Within DFT (r2SCAN), beta-Mn2V2O7 (C2/m) (+3% uniaxial strain along [100], other dimensions held) (remark: doubtful) is found to have a mean electron mass of 1.49 m_e.
Within PBE+D3, the lithium silver chloride LiAgCl2 (R-3m) is found to have a mean electron mass of 0.38 m_e.
Sr2TiSnO6 (Fm-3m) was studied in AM05 (remark: doubtful), where its mean electron mass equals 0.46 m_e.
Within DFT-PBEsol, the yttrium scandium gallium nitride YSc3Ga3N7 (R3m) is found to have a mean electron mass of 0.37 m_e.
the zirconium titanium chloride ZrTiCl8 (P2) (+1% biaxial strain in the (001) plane) was studied in r²SCAN+D3(BJ) (remark: doubtful), where its mean electron mass equals 5.81 m_e.
Within optB88-vdW, the scandium nitride ScN (P6_3/mmc) (-1.5% biaxial strain in the (0001) plane) is found to have a mean electron mass of 0.37 m_e.
Mg2Zn2S3Se (Amm2) (+2% biaxial strain in the (100) plane) was studied in GLLB-SC, where its mean electron mass equals 0.23 m_e.
A sheet of WMoSe4 (-1% biaxial strain in its plane) was studied in GFN1-xTB (tight binding) (remark: doubtful), where its mean electron mass equals 0.66 m_e.
Within DFT-PBE, the hafnium zirconium oxide HfZrO4 (P-4m2) (+0.8% uniaxial strain along [110]) is found to have a mean electron mass of 0.87 m_e.
Within optB88-vdW, Pb5SSe2Te2 (R3m) (remark: doubtful) is found to have a mean electron mass of 0.14 m_e.
InSc3N4 (P-6m2) was studied in r²SCAN+D3(BJ), where its mean electron mass equals 0.29 m_e.
Within DFT (r2SCAN), Mg2TiSiO6 (R3) (-1.6% biaxial strain in the (10-10) plane) is found to have a mean electron mass of 2.51 m_e.